Within r2SCAN meta-GGA, zirconium nitride (Zr6N5) in C2/m, #12 is found to have a volume per atom of 13 Å³ per atom.

Within r2SCAN meta-GGA, the (0 1 0) face of silver zinc gallium selenide (AgZnGaSe3) in Cm, #8 is found to have a surface energy per unit area of 0.3 J/m^2.